{"compound": "rhombohedral Hf₃Nb₂N₅", "space_group": "R3̄m, #166", "system": "at p = 12 GPa", "method": "r²SCAN", "density of states N(E) averaged over approximately EF ± 0.2 eV [states/eV per atom]": 0.320}
{"compound": "tetragonal RuNiAl₂", "space_group": "P4/mmm, #123", "system": "(110) in-plane biaxial strain of +1%", "method": "GGA-PBEsol", "density of states N(E) averaged over approximately EF ± 0.2 eV [states/eV per atom]": 0.355, "Fermi velocity averaged over the Fermi surface [10⁵ m/s]": 5.279, "strain-induced change in total energy [meV/atom]": 2.898, "mean in-plane stress (negative in compression) [GPa]": 3.858}
{"compound": "CrAlB3", "space_group": "Cm", "system": "-2% biaxial strain in the (001) plane", "method": "SCAN", "remark": "doubtful", "density of states N(E) averaged over approximately EF ± 0.2 eV [states/eV per atom]": 0.146}
{"compound": "hexagonal titanium monoaluminide (TiAl)", "space_group": "P6̄m2, #187", "system": "(0001) in-plane biaxial strain of +2%", "method": "LAK", "density of states N(E) averaged over approximately EF ± 0.2 eV [states/eV per atom]": 1.136, "Fermi velocity averaged over the Fermi surface [10⁵ m/s]": 3.194, "strain-induced change in total energy [meV/atom]": 8.887, "mean in-plane stress (negative in compression) [GPa]": 4.070}
{"compound": "monoclinic IrPt₂NiSi₄", "space_group": "Pm, #6", "system": "(001) in-plane biaxial strain of -3%", "method": "GGA-PBE", "density of states N(E) averaged over approximately EF ± 0.2 eV [states/eV per atom]": 0.255}
{"compound": "orthorhombic Nb₂CuAl", "space_group": "Pmmm, #47", "system": "(001) in-plane biaxial strain of +0.5%", "method": "r²SCAN", "density of states N(E) averaged over approximately EF ± 0.2 eV [states/eV per atom]": 0.602, "strain-induced change in total energy [meV/atom]": 0.722, "mean in-plane stress (negative in compression) [GPa]": 1.353}
{"compound": "orthorhombic Si₅C₄Ge", "space_group": "Imm2, #44", "method": "SCAN", "density of states N(E) averaged over approximately EF ± 0.2 eV [states/eV per atom]": 0.070}
{"compound": "α-elemental bismuth", "system": "biaxially strained by -1.5% in the (0001) plane, cell otherwise fixed", "method": "GGA-PBEsol", "density of states N(E) averaged over approximately EF ± 0.2 eV [states/eV per atom]": 0.102, "strain-induced change in total energy [meV/atom]": 5.413, "mean in-plane stress (negative in compression) [GPa]": -1.724}
{"compound": "hexagonal HfNbN₂", "space_group": "P6̄m2, #187", "method": "GGA-PBE", "density of states N(E) averaged over approximately EF ± 0.2 eV [states/eV per atom]": 0.350, "Fermi velocity averaged over the Fermi surface [10⁵ m/s]": 4.511}
{"compound": "C15b MgCu₄Sn", "system": "uniaxially strained by +2% along [110]", "method": "r²SCAN", "density of states N(E) averaged over approximately EF ± 0.2 eV [states/eV per atom]": 0.145, "strain-induced change in total energy [meV/atom]": 2.799, "σ (uniaxial, tension positive) [GPa]": 3.274}
{"compound": "α-ditantalum carbide", "system": "biaxially strained by +2% in the (0001) plane, cell otherwise fixed", "method": "GGA-PBE", "density of states N(E) averaged over approximately EF ± 0.2 eV [states/eV per atom]": 0.253, "Fermi velocity averaged over the Fermi surface [10⁵ m/s]": 4.247, "strain-induced change in total energy [meV/atom]": 20.69, "mean in-plane stress (negative in compression) [GPa]": 11.46}
{"compound": "rhombohedral Ru₅Ir", "space_group": "R32, #155", "system": "uniaxially strained by -3% along [112̄0]", "method": "rSCAN", "density of states N(E) averaged over approximately EF ± 0.2 eV [states/eV per atom]": 0.816}
{"compound": "hexagonal Ti₆FeTeS", "space_group": "P6̄, #174", "method": "GGA-PBEsol", "density of states N(E) averaged over approximately EF ± 0.2 eV [states/eV per atom]": 1.001}
{"compound": "trigonal Si₃C₂Ge", "space_group": "P3m1, #156", "method": "revTPSS", "density of states N(E) averaged over approximately EF ± 0.2 eV [states/eV per atom]": 0.252}
{"compound": "Ag5InSnSb", "space_group": "Pmm2", "system": "-3% biaxial strain in the (001) plane", "method": "GGA-PBEsol", "density of states N(E) averaged over approximately EF ± 0.2 eV [states/eV per atom]": 0.312, "strain-induced change in total energy [meV/atom]": 5.598, "mean in-plane stress (negative in compression) [GPa]": -0.977}
{"compound": "monoclinic Fe₃CoB₄", "space_group": "Pm, #6", "system": "uniaxially strained by -1.5% along [010]", "method": "GGA-PBE", "density of states N(E) averaged over approximately EF ± 0.2 eV [states/eV per atom]": 0.678, "DOS spin polarization near EF [%]": -70.70, "maximum local spin moment [μ_B]": 1.319, "strain-induced change in total energy [meV/atom]": 1.629, "σ (uniaxial, tension positive) [GPa]": -4.466}
{"compound": "cubic MgLu", "space_group": "Pm3̄m, #221", "method": "r²SCAN", "density of states N(E) averaged over approximately EF ± 0.2 eV [states/eV per atom]": 0.952, "Fermi velocity averaged over the Fermi surface [10⁵ m/s]": 4.551}
{"compound": "hexagonal Ti₄InAlC₂", "space_group": "P6̄m2, #187", "system": "(0001) in-plane biaxial strain of +3%", "method": "r²SCAN", "density of states N(E) averaged over approximately EF ± 0.2 eV [states/eV per atom]": 0.300}
{"compound": "tetragonal Zn₄ZrP₂As₂", "space_group": "P4/mmm, #123", "system": "(001) in-plane biaxial strain of -1%", "method": "GGA-PBE", "density of states N(E) averaged over approximately EF ± 0.2 eV [states/eV per atom]": 0.185}
{"compound": "tetragonal TiCu₂Al", "space_group": "P4mm, #99", "method": "GGA-PBEsol", "density of states N(E) averaged over approximately EF ± 0.2 eV [states/eV per atom]": 0.621, "Fermi velocity averaged over the Fermi surface [10⁵ m/s]": 3.612}
{"compound": "monoclinic Sr₂PdZnSi₆", "space_group": "Cm, #8", "method": "GGA-PBE", "density of states N(E) averaged over approximately EF ± 0.2 eV [states/eV per atom]": 0.241}
{"compound": "TaGe", "space_group": "F-43m", "method": "rSCAN", "density of states N(E) averaged over approximately EF ± 0.2 eV [states/eV per atom]": 0.709, "Fermi velocity averaged over the Fermi surface [10⁵ m/s]": 4.202}
{"compound": "B2 LaMg", "space_group": "Pm-3m", "method": "GGA-PBEsol", "density of states N(E) averaged over approximately EF ± 0.2 eV [states/eV per atom]": 1.006, "Fermi velocity averaged over the Fermi surface [10⁵ m/s]": 3.755}
{"compound": "orthorhombic Hf₂NTe", "space_group": "Pmm2, #25", "method": "GGA-PBEsol", "density of states N(E) averaged over approximately EF ± 0.2 eV [states/eV per atom]": 0.485, "Fermi velocity averaged over the Fermi surface [10⁵ m/s]": 3.626}